harmonic transition-state theory on r2SCAN+rVV10//rev-vdW-DF2 run on reaction Ir(C2H4)2(Cp)* → Ir(cyclo[CCHCHCHCH])(C2H4)2* + H* on Si-terminated IrSi(011) (axes b < a < c) (remark: the same calculation in rev-vdW-DF2 missed its lab check on barriers; an adsorbed state has a lower form, perhaps behind a barrier) finished: log10(k_f/s⁻¹) at 200 °C = 7.9, log10(k_f/s⁻¹) at 300 °C = 8.6, log10(k_f/s⁻¹) at 400 °C = 9.2
harmonic transition-state theory on RPBE//rev-vdW-DF2 run on elementary step *H₂O + *O → 2 *OH over Ir(211) finished: log10 of the forward rate constant in s⁻¹ at 200 °C, per site at unit coverages = 9.8, log10 of the forward rate constant in s⁻¹ at 300 °C, per site at unit coverages = 10.1, log10 of the forward rate constant in s⁻¹ at 400 °C, per site at unit coverages = 10.3, log10 of the reverse rate constant in s⁻¹ at 300 °C, per site at unit coverages = 8.0
harmonic transition-state theory on RPBE//rev-vdW-DF2 run on reaction MoCp(CO)* → Mo(CO)* + (Cp)* on Mo(110) (remark: close to its periodic image, so may depend on the cell's size) finished: log10(k_f/s⁻¹) at 200 °C = 2.4, log10(k_f/s⁻¹) at 300 °C = 4.2, log10(k_f/s⁻¹) at 400 °C = 5.5
harmonic transition-state theory on optB88-vdW//rev-vdW-DF2 run on the reaction Mo((CH3)3CN)2(N(CH3)2)2* → Mo((CH3)3CN)2(CH3NCH2)(N(CH3)2)* + H* on Si-terminated tetragonal MoSi2(112) (remark: the same calculation in rev-vdW-DF2 missed its lab check on barriers; the surface itself rearranges; the barrier may be far too high, as the path may not begin at the reactant's lowest pose) finished: log10(k_f/s⁻¹) at 200 °C = -2.4, log10(k_f/s⁻¹) at 300 °C = 0.0, log10(k_f/s⁻¹) at 400 °C = 1.7, log10 of the reverse rate constant in s⁻¹ at 300 °C, per site at unit coverages = -0.2, log₁₀ of the surface reaction probability per collision from the gas phase at 300 °C = 0.0